{"formula": "C1 Ge1 O6 Si1", "sg": "P2, #3", "xc": "MACE-MPA-0 (machine-learned potential)", "remark": "doubtful: the cell and its end members may not have kept one structure", "energy of mixing from Si2GeO6 and GeC2O6 in the C222 structure [meV/atom]": -1.023}